Simulation summary

Within RPBE on rescaled PBEsol geometries, atomic sulfur adsorbed on the (0001) surface of Ru in P6_3/mmc (unreconstructed, with the A step (close-packed, with a square microfacet), on the vicinal (01-19) surface with terraces 10.5 Å wide on average, between A and B steps in turn, one S per 8.1 Å of step, with S in the terrace's middle, in an fcc hollow, bonded to 3 Ru of the terrace) (remark: not checked against measurements) is found to have an energy relative to its best terrace site of 0.11 eV. Within r²SCAN, Mo on W's site next to interstitial H in 2H-WS2 in P63/mmc (2H polytype, at the measured lattice, charge -1, Cs symmetry) is found to have a bond length H-S (at the defect) of 1.449 Å and a net spin moment of 0 μB. SiO2 in P41212 (α-cristobalite structure, in shear on (001) along [010], other stresses relaxed) was studied in r²SCAN, where its strain normal to the plane (at 6.1% shear strain) equals 0.0 % and its strain normal to the plane (at 6.6% shear strain) equals 0.3 %. The Mg_{Si}–F_{i} complex in 4H-SiC (on the hexagonal site of Si, net spin 0 μB at charge -1 and 1 μB at charge -2, in a metastable form at charge -1) was studied in r²SCAN (remark: a lower electronic state was found; one charge is never the lowest (negative U); such energies were too low in their lab check), where its vertical photoionization energy (electron release from charge -2) equals 2.12 eV and its vertical emission energy if radiative (hole capture at charge -2) equals 0.48 eV. Within r2SCAN ΔSCF, a Zn atom (neighbours O at 1.96, 2.03 and 2.03 Å; H at 1.68 Å; nearest metal Zn at 2.87 Å; 1.68 Å from the defect) at two interstitial H from a split H2 (charge 0; as one H on metal and a hydroxyl; the metals nearest to either H are Zn at 1.7 Å, Zn at 1.8 Å, In at 2.7 Å, Zn at 2.7 Å and Zn at 2.7 Å) in amorphous In-Ga-Zn oxide (In:Ga:Zn = 5:1:6) (remark: not checked against measurements; a learned potential made the glass) is found to have a core-level Zn 2p binding-energy shift (relative to its element's mean in the defect-free film) of 0.23 eV. fluorite CoSi2 Σ9 (221)[1-10] symmetric tilt grain boundary with B replacing Si (2.36 solute atoms per nm²) was studied in PBEsol + Landauer transport (remark: the same calculation in r2SCAN missed its lab check on pure metals' clean boundaries; may not be converged), where its specific resistance added to the clean boundary's equals -0.050 fΩ m², its specific resistance equals 1.85 fΩ m², its mean electron reflection probability equals 60.2 % and its Landauer conductance per area equals 0.3261 ×10¹⁵ S/m². The band of the bend of OH bonded to two Zn (one mode per cell) at the reacting site after the step O-H* + O-SiH3* → (O)2SiH2* + H2 (earlier: SiH3(NiPr2) binds at O-H and loses NiPr2 as HNiPr2) on amorphous InGaZnO4 with 6.9 OH per nm² (1.2 nm² cell) was studied in rev-vdW-DF2 (remark: such values missed their lab check in r2SCAN+rVV10; one small patch, and a learned potential made the glass; the product may have lower forms), where its harmonic wavenumber equals 759 cm-1. aqueous-phase oxidation of the Si-Si bond of SiH3-SiH3 (Si cluster model) by HO2⁻ (no further explicit waters, etchant at 1 mol/L, multistep oxidation) was studied in ωB97M-V/SMD//B3LYP-D4 (remark: this method missed its lab check; with so few waters the separated reactants lie too high, so the etchant seems too reactive), where its Gibbs energy of the product complex relative to the separated reactants (25 °C) equals -521.8 kJ/mol.